{"formula": "NaCl-type lithium hydride(1 1 0) surface", "case": "4.2 Å slab", "xc": "DFT-PBEsol", "valence band maximum below the vacuum level [eV]": 3.92}